Formula	Theory	Remark	Work function of the separated electrode [eV]	Unrelaxed W_sep [J/m2]
crystalline MoW on a-ZrO2, interfacial oxygen 4.5 nm⁻²	r²SCAN	a learned potential made the glass	5.218	2.751